Calculated properties

Mg₃₀NiO₃₂Sr [#123] / r2SCAN+U / magnetic moment at the Ni site: 1.69 μ_B
Cl₁₈In₂Nb₆V [#148] / r2SCAN+U / magnetic moment at the V site: 2.55 μ_B
Br₄SnV [#10] / r2SCAN+U+rVV10 / magnetic moment at the V site: 2.61 μ_B
cubic Laves phase Fe₂Np / DFT-r2SCAN / magnetic moment at the Np site: -3.91 μ_B / magnetic moment at the Fe site: 2.50 μ_B; vs experiment: ordered moment 1.09 μB (for Np, neutron scattering), ordered moment 1.1 μB (cubic Laves phase (MgCu2 type), for Fe, neutron diffraction or Mössbauer)
CuEuLuTe₃ [#63] / r2SCAN+rVV10 / magnetic moment at the Eu site: 6.92 μ_B
Ag₂Cl₈NiRb₃ [#164] / r2SCAN+U+rVV10 / magnetic moment at the Ag site: -0.12 μ_B / magnetic moment at the Ni site: 1.51 μ_B
LiGdCu2F8 [I222] / DFT-r2SCAN / magnetic moment at the Gd site: 6.86 μ_B / magnetic moment at the Cu site: -0.78 μ_B
B₆CrZr₂ [#191] / DFT-r2SCAN / magnetic moment at the Cr site: 2.36 μ_B
Br₅CsLiPu [#15] / r2SCAN+U / magnetic moment at the Pu site: 4.81 μ_B
Fe₈InTa₃ [#156] / DFT-r2SCAN / magnetic moment at the In site: -0.06 μ_B
CeNa₃Pu₃S₈ [#166] / r2SCAN+rVV10 / magnetic moment at the Ce site: 0.30 μ_B / magnetic moment at the Pu site: 4.69 μ_B
Mn4Fe2GeSi [P-4m2] / DFT-r2SCAN / magnetic moment at the Fe site: 1.96 μ_B / magnetic moment at the Si site: -0.03 μ_B